Computed values

H$_{3}$O⁺-assisted hydrolysis of Ge(OH)$_{3}$–OGe(OH)$_{3}$ (a cluster mimicking GeO$_{2}$) at the Ge–O bond in water, 6 added explicit waters, c(etchant) = 1 mol/L, along the associative path; PBE0-D3(BJ)/SMD//B3LYP-D4 (remark: this method missed its lab check; probably too high, as the hydronium must stay beside the bond); complexation free energy at 25 °C (reactant complex minus separated reactants) 10.1 kJ mol⁻¹; first transition-state free energy referenced to the reactants at infinite separation (germanium–oxygen bond formation, 25 °C) 40.8 kJ mol⁻¹; Gibbs free energy of the first intermediate (adduct) relative to the separated reactants at 25 °C 30.1 kJ mol⁻¹; free energy of the hydrogen-transfer transition state TS2 with respect to the isolated reactants at 25 °C 38.7 kJ mol⁻¹; Gibbs free energy of the second intermediate (adduct) relative to the separated reactants at 25 °C 37.9 kJ mol⁻¹; ΔG‡ for H transfer via TS3 measured from the separated reactants at 25 °C 41.8 kJ mol⁻¹
bare Au(111) surface, ordered monolayer of the phosphonic acid C12H24F3O3P (R-PO(OH)2 → RPO3H* + ½ H2, R = 12,12,12-trifluorododecyl), grafting density 4.58 molecules/nm², 1 per simulation cell; r2SCAN+rVV10 on rev-vdW-DF2 geometries (remark: this kind of calculation missed its lab check; such changes were mostly too negative; without the herringbone reconstruction); coating-induced work function change 0.48 eV
interstitial F at the Σ9 (221)[1-10] symmetric tilt grain boundary in fluorite CoSi2, most stable interstitial site that displaces no host atom, one solute atom per 1.27 nm²; r2SCAN (remark: not checked against measurements; the two sides sheared, so it depends on the coverage); segregation energy from its most stable form, which pushes one Co off its site into an interstice, in bulk CoSi2 (negative if bound) -0.35 eV
O vacancy with added 2 F near the interface of SiO2 on Si(001) (model 3), 0.3 angstroms inside the silicon from interface 1; HISS (remark: one site in one model; includes a wider rearrangement of the stack; not checked against measurements); total energy gain from adding 2 free F atoms, charge state 0 throughout 9.71 eV; binding energy vs. 2 free F atoms (bound if > 0), Fermi energy at the valence-band maximum of Si 9.71 eV; energy to remove 2 F atoms to the free-atom limit, Fermi level at the Si midgap 9.71 eV; binding energy relative to 2 free F atoms (positive if bound), Fermi level at the CBM of Si 9.71 eV
Mo (space group Im-3m), cleavage fracture along a (100) sheet of B_i defects, Γ_B = 2.52 nm⁻² (1 per 4 primitive 2D cells), cell charge q = 0, cleaved between atomic planes spaced by 1.58 Å; r2SCAN (remark: not checked against measurements; r2SCAN probably overstates the clean faces' magnetism); change in the work of rigid separation from the pure host value, per boron atom -1.70 eV; σ$_{max}$ of the rigid traction–separation curve 40.2 GPa; relative change in peak traction with respect to the pure crystal -6.1 %
m-HfO$_{2}$, F–Nb complex (FO–NbHf), charge 0, spin 1, on the O site with 3 Hf at a mean 2.08 Å, about C1 symmetry, nucleus: Nb with 6 O at 2.09 to 2.27 Å and 1 F at 2.22 Å, part of the defect and with the most spin; r2SCAN on HSE06 geometries (remark: transition-metal guests' couplings missed their lab check; much of the isotropic part may be the PAW potential's error; the PAW potential put a test molecule's isotropic part far off; the orbital term is left out, and may be large; in a test radical the isotropic part was over 25% off the all-electron value); isotropic hyperfine parameter a(⁹³Nb) -271 MHz
wurtzite Al0.75Sc0.25N with Zn on 2.08% of the cation sites and Zr on 2.08% of the cation sites, stress-free, one quasi-random Al34Sc12ZrZnN48 cell, lowest unconstrained path found for polarization reversal in 48 formula units; HSE06 on r2SCAN+rVV10 geometries; computed bandgap energy (at the transition state) 4.01 eV
second intermediate in the aqueous cleavage of the Ge-O bond of Ge(OH)3-OH by water, 3 further explicit waters, in pure water, associative path; at this point: adduct; ωB97M-V/SMD//B3LYP-D4; bond order (Wiberg) of the Ge–O linkage to the departing fragment 0.66; intrinsic atomic orbital partial charge on the central germanium atom 1.72 e; IAO charge q(O) of the leaving atom -0.86 e
amorphous In-Zn oxide (In:Zn = 1:5), Zn atom (bonded to 4 O; 3.01 Å from the defect) at interstitial H (charge +1; as a hydroxyl; nearest metals Zn at 2.3 Å, Zn at 2.4 Å, Zn at 2.6 Å, Zn at 2.7 Å and Zn at 2.8 Å); r2SCAN (remark: such values missed their lab check; a learned potential made the glass; includes a lasting rearrangement of the glass); electric quadrupole interaction constant C_Q(⁶⁷Zn) 35.4 MHz; η$_{Q}$ 0.51
3-atom Mg cluster on the bare NiAl(110) surface, most stable configuration found, no reaction with the surface; RPBE (remark: the same calculation in r2SCAN+rVV10 missed its lab check); cluster binding energy per atom vs. separated adatoms on the surface (positive = bound) 0.05 eV; E$_{detach}$ (one atom to an isolated adatom) 0.12 eV; formation energy per atom relative to the bulk metal -0.07 eV; per-atom atomization energy of the supported cluster, to free atoms and the bare surface 1.40 eV
amorphous indium gallium zinc oxide with an atomic ratio of In:Ga:Zn = 3:1:1, O atom (bonded to 4 In; 3.71 Å from the defect) at an O vacancy (charge +2; the missing O was bonded to 2 In and 1 Ga; nearest metals Ga at 2.1 Å, In at 2.2 Å, In at 2.3 Å, In at 3.2 Å and Zn at 3.3 Å); HSE06 on r2SCAN geometries (remark: such values missed their lab check; a learned potential made the glass; includes a lasting rearrangement of the glass); ¹⁷O quadrupole coupling constant (C_Q) 3.20 MHz
the reaction Ir(Me-amd)(CO)2* → Ir(CH3NC(CH3)NCH2)(CO)2* + H* on Ir(111) precovered with 6.2 CN per nm², 1.61 nm² cell, Me-amd: N,N'-dimethylacetamidinate; r2SCAN+rVV10//rev-vdW-DF2 (remark: the same calculation in rev-vdW-DF2 missed its lab check on clean surfaces' barriers; the layer rearranges into a higher form than its reference, and a lower one may exist; the search may have missed a lower arrangement of the layer; it binds differently on the clean surface; the clean surface's cell may differ in width); transition-state energy relative to that on the clean surface, both referenced to the gas phase 0.78 eV
NH$_{2}$/H-terminated Si(100)-(2×1) (one of each per dimer, all NH$_{2}$ on the same side of the dimer row), surface Si atom (bonded to H and 2 Si, and to O of the adsorbate; 1.6 Å below the adsorbate-free surface's top heavy atom) beside reacted N2O (split into N2 (with no bond to the surface) and O (on Si)), adsorbed at a surface density of 0.85 × 10¹⁴ per cm²; PBEsol ΔSCF on r2SCAN+rVV10 geometries (remark: other products may be lower); binding energy E$_{b}$ of the silicon 2p3/2 level with respect to the vacuum level of the surface without adsorbates (calibrated to one measured line) 104.52 eV; silicon 2p3/2 core-electron binding energy shift (ΔCEBE) from the same level in the substrate 1.13 eV
ZnF$_{2}$(110), reaction Zn(en)* + 2 F* → Zn vacancy + ZnF2(en)(g) (en = ethylenediamine) at a top Zn atom (originally bonded to 5 F), A = 1.65 nm² per surface cell; HSE06-D3(BJ)//r2SCAN+rVV10 (remark: not checked against measurements); energy cost of releasing the etch product from the surface into the gas phase 4.86 eV
SiHCl$_{3}$* → SiHCl$_{2}$* + Cl* on Br-precovered, Si-terminated Mo$_{3}$Si(110) (7.4 Br/nm²), lateral cell area: 1.35 nm²; r2SCAN+rVV10//rev-vdW-DF2 (remark: the same calculation in rev-vdW-DF2 missed its lab check on clean surfaces' barriers; the barrier may be too high, as the path starts above the reactants' lowest state; the layer rearranges into a higher form than its reference, and a lower one may exist; a lower path may have been missed); activation energy (E$_{a}$) relative to the adsorbed reactant state 2.45 eV; transition-state energy referenced to the vapor-phase reactant 2.10 eV
Ag(111) clean surface, reaction AlMe3 → AlMe2* + Me* (dissociative adsorption), lateral cell area of 1.15 nm²; r2SCAN+rVV10 (remark: not checked against measurements); reactant adsorption energy (negative if bound) -0.92 eV; reaction energy from separated reactants to product -0.07 eV
amorphous indium gallium zinc oxide with an atomic ratio of In:Ga:Zn = 2:3:1, O atom (bonded to 1 In and 3 Ga; 3.94 Å from the defect) at interstitial H (charge -1; as H on metal; nearest metals Zn at 1.7 Å, Ga at 2.0 Å, In at 2.2 Å, In at 2.3 Å and Zn at 2.9 Å); HSE06 on r2SCAN geometries (remark: such values missed their lab check; a learned potential made the glass; usually not the lowest form at this charge); ¹⁷O quadrupole coupling constant (C_Q) 2.68 MHz
an 8-layer stack of MoSe2 in AbA BcB CaC AbA BcB CaC AbA BcB stacking, sites lettered from the bottom, anions in capitals; optB86b-vdW (remark: not checked against measurements; sensitive to the choice of valence shells); E$_{b}$ per interface 24.98 meV/Å²
aqueous cleavage of the Ti-N bond of Ti(OOH)(OH)2-NHTi(OH)3 (a cluster model of titanium nitride in peroxide) by acid hydrolysis with H3O⁺, 3 additional explicit water molecules, 1 M etchant, hydrolysis; PBE0-D3(BJ)/SMD//B3LYP-D4 (remark: this method missed its lab check; includes the metal's uptake of water; the metal may hold too few waters; forms with a further bridge, which can be much lower, were left out); complexation free energy at 25 °C (reactant complex minus separated reactants) -15.0 kJ mol⁻¹; free energy barrier to Ti–N bond breaking measured from the isolated reactants at 25 °C 6.7 kJ mol⁻¹; product-complex free energy at 25 °C, referenced to the free reactants -89.4 kJ mol⁻¹
excess Pt atom in non-crystalline Al$_{2}$O$_{3}$, q = +1, average of the lowest-energy sites of the cells; r2SCAN (remark: this method missed its lab check; a learned potential made the glass); nearest-neighbor distance of Pt 2.04 Å
solid Zr(C12H24N3)2Cl2 (C12H24N3 has SMILES CC(C)N=C([N-]C(C)C)N1CCCCC1), molecular crystal, SG P-1, 2 f.u./primitive cell, hypothetical packing modeled on the Ti analog; r2SCAN-D4//rev-vdW-DF2 (remark: the same calculation in rev-vdW-DF2 missed its lab check on differences between like compounds); vibrationless sublimation energy Δ$_{sub}$E at 0 K 158.5 kJ mol⁻¹; ΔH$_{sub}$(298 K) estimated as ΔE$_{static}$ − 2RT 153.6 kJ mol⁻¹; D4 vdW part of the vibrationless sublimation energy 101.5 kJ mol⁻¹
cubic InP (space group F-43m), N interstitial defect (N$_{i}$), charge state q = 0, spin S = 1/2; HSE06 (partly with r2SCAN force constants) + T-matrix and Boltzmann transport (remark: the same calculation in r2SCAN missed its lab check; leaves out scattering by the defect's spin or reorientation; from a small supercell, whose images affect the defect strongly; rough, as an atom is too loosely held to be harmonic); n$_{defect}$ for a 10% reduction in κ$_{L}$ at room temperature 1.7e+18 per cm³; n$_{defect}$ for a 50% reduction in κ$_{L}$ at room temperature 4e+19 per cm³
AlCpCl2 adsorbed on Al/Cu-terminated η2-CuAl(001) (axes b < c < a); r2SCAN+rVV10//rev-vdW-DF2 (remark: the same calculation in rev-vdW-DF2 missed its lab check); adsorption energy E$_{ads}$ (negative = bound) -2.28 eV; reaction energy to form it from solid aluminum and gaseous CH$_{4}$, HCl and H$_{2}$ 1.94 eV
amorphous indium gallium zinc oxide with an atomic ratio of In:Ga:Zn = 4:1:1, O atom (neighbours Ga at 1.90 Å (which has 5 O), Zn at 2.05 Å (4 O), Zn at 2.06 Å (4 O), In at 2.16 Å (7 O)), quenched structure 6, no defects, broadening of 1 eV, energy axis shifted so the ZnO peak matches experiment; r2SCAN with a full core hole (remark: such values missed their lab check; a learned potential made the glass); location of the 5th of 5 maxima in the O K-edge absorption cross-section 544.7 eV